rev-vdW-DF2//r2SCAN+rVV10 gives the reaction MoOF4 → MoOF3* + F* on bare (001) face of TiSi2 in the C54 structure (Strukturbericht notation) (in-plane cell area 1.57 nm²) (remark: not checked against measurements; its electronic state is in doubt; other bonds change too; the slab has a lower form) an adsorbed-product state energy with respect to the isolated reactants of -5.27 eV. rev-vdW-DF2//r2SCAN+rVV10 gives the reaction O-H* + Hf(NMe2)4 → O-Hf(NMe2)3* + HNMe2 (Hf(NMe2)4 = tetrakis(dimethylamido)hafnium) at a full inhibitor layer of (dimethylamino)trimethylsilane (bound by SiMe3(NMe2) + H* → SiC3H9* + C2H7N; 2.5 per nm²) on native-oxide model for ruthenium consisting of a disordered RuO2 layer on Ru(0001) with 3.8 OH per square nanometre (in-plane cell area 1.57 nm²) (remark: not checked against measurements; a surface atom is drawn up, over an unknown barrier; its electronic state is in doubt; one patch of a glass that a learned potential made) an adsorbed-product state energy with respect to the isolated reactants of -0.58 eV. r2SCAN on r2SCAN+rVV10 geometries predicts that the reaction Sn-O + HF → Sn-F + H-O of one molecule with one Sn-O bond in SnO2 in non-crystalline form (scission of one 1.97 Å bond chosen for its low-energy product, with 5 O around the attacked tin and 2 Sn subtending 142° at the leaving oxygen) (remark: the same calculation in r2SCAN+rVV10 missed its lab check on reaction energies; a learned potential made the glass; other bonds change too; the search is unsure in glasses with a metal; the molecule splits at another bond first; the attacked bond doesn't fully break) has a reaction energy ΔE referenced to the isolated molecule and the bare glass, negative if favorable of -1.65 eV. r2SCAN+rVV10//rev-vdW-DF2 predicts that the reaction HI* + O* → OH* + I* on Si-terminated hexagonal MoSi2(10-11) (remark: not checked against measurements; the surface itself rearranges) has a reaction energy relative to isolated adsorbed species, without coadsorbate interactions of -1.63 eV.